First-principles data

[HSE06] In3GaTe2SeS, sheet (remark: doubtful: it includes the strain energy of another functional's geometry): mixing enthalpy ΔH_mix with respect to In₄Te₂SeS and Ga₄Te₂SeS in the same 2D structure = 6.758 meV atom⁻¹